Computed values

Compound	Symmetry	Case	Functional	Remark	Result
C16H11ClO	P1	+0.75% uniaxial strain along [010]	HISS	-	theoretical minimum direct band gap 3.388 eV; m$_{h}$* (harmonic average over directions) 2.712 mₑ
CaMgTeSO$_{8}$	P3m1	-	DD-r2SCANH	-	theoretical minimum direct band gap 6.827 eV
BaGe$_{3}$O$_{4}$	P-62c	(10-10) plane strained biaxially by +2.4%, remaining dimensions unchanged	evGW@r2SCAN	-	theoretical minimum direct band gap 3.857 eV
potassium magnesium fluoride (K$_{3}$Mg$_{2}$F$_{7}$)	I4/mmm	biaxially strained by -3% in the (001) plane	DFT (LDA)	-	theoretical minimum direct band gap 7.001 eV
tetragonal KNbO$_{3}$	-	biaxially strained by +1% in the (110) plane	hybrid DFT (HSE06)	-	theoretical minimum direct band gap 3.823 eV; E$_{strain}$ 1.542 meV per atom; average in-plane stress (σ$_{xx}$ + σ$_{yy}$)/2 (tensile > 0) 2.190 GPa
ordered Mg$_{0.5}$Zn$_{0.5}$S	P3m1	-	evGW0@r2SCAN	-	theoretical minimum direct band gap 4.417 eV
elpasolite Cs2KInF6	Fm-3m	-	DFT (r2SCAN)	-	theoretical minimum direct band gap 6.637 eV
B$_{2}$Al$_{2}$P$_{3}$Sb	Cm	-	DFT (r2SCAN)	-	theoretical minimum direct band gap 0.916 eV
ZrSnS4	P-4m2	-1% uniaxial strain along [001]	vdW-DF2	-	theoretical minimum direct band gap 0.956 eV
Cs3NaTe4	Immm	-	hybrid DFT (HSE06)	-	theoretical minimum direct band gap 1.512 eV
ordered Cd$_{0.8}$Zn$_{0.2}$S	R3m	biaxially strained by +0.8% in the (0001) plane	vdW-DF2	-	theoretical minimum direct band gap 1.229 eV
ordered Sn$_{0.25}$Ge$_{0.75}$Te	R-3m	-	DFT (PBEsol)	doubtful: the gap is so narrow that the bands may be crossed or inverted	theoretical minimum direct band gap 0.104 eV
CsNbI$_{5}$Cl	P1	-	M05-2X	-	theoretical minimum direct band gap 3.825 eV
vacancy-ordered double perovskite Cs$_{2}$TeBr$_{6}$	-	+1.5% [001] uniaxial strain, lateral dimensions fixed	hybrid DFT (HSE06)	-	theoretical minimum direct band gap 3.046 eV
Sn5SSe3Te	I4mm	-	r2SCANh	doubtful	theoretical minimum direct band gap 0.454 eV
F	R-3m	at p = 6 GPa	HSE06+D3	doubtful: two programs disagree under rVV10	theoretical minimum direct band gap 5.413 eV; m$_{h}$* (harmonic average over directions) 3.036 mₑ
C$_{4}$H$_{3}$BrN$_{2}$	P2$_{1}$/c	at p = 3 GPa	rVV10	-	theoretical minimum direct band gap 3.006 eV
B3 TiC	-	-	DFT (r2SCAN)	-	theoretical minimum direct band gap 0.697 eV
bismuth fluoride (BiF$_{3}$)	Cmcm	-	GW (G0W0@HSE06)	-	theoretical minimum direct band gap 7.596 eV; median optical excitation energy 10.98 eV
ordered Cs$_{0.5}$Rb$_{0.5}$CaBi	P4mm	-	GW (G0W0@HSE06)	-	theoretical minimum direct band gap 2.194 eV
Sc$_{2}$SeTe$_{2}$	R-3m	-	r2SCAN+rVV10	-	theoretical minimum direct band gap 1.285 eV
HfRe$_{2}$S$_{3}$Se$_{2}$Te	Cm	-	PBE0	doubtful: the step to a band edge, which was taken from another method's bands, may not hold here	theoretical minimum direct band gap 2.168 eV
K5AuAs2	R-3m	-	hybrid DFT (HSE06)	-	theoretical minimum direct band gap 1.519 eV
In$_{4}$Al$_{2}$Sb$_{3}$As$_{3}$	P-4m2	-	r2SCANh	-	theoretical minimum direct band gap 0.680 eV